Calculated properties

compound; space group; functional; result
Co3FeZr2; #166; r²SCAN; "lowest optical vibration at Γ 125 cm⁻¹; highest vibration at Γ, without the longitudinal shift 322 cm⁻¹"
CuVO3; C2/c; r2SCAN+rVV10; "lowest optical vibration at Γ 3 cm⁻¹; highest vibration at Γ, with the longitudinal shift 922 cm⁻¹"
MoCu3Se4; #215; r2SCAN+rVV10; "lowest optical vibration at Γ 64 cm⁻¹; highest vibration at Γ, without the longitudinal shift 295 cm⁻¹"
Mo3KSe3; #176; r²SCAN; "lowest optical vibration at Γ 40 cm⁻¹; highest vibration at Γ, without the longitudinal shift 300 cm⁻¹"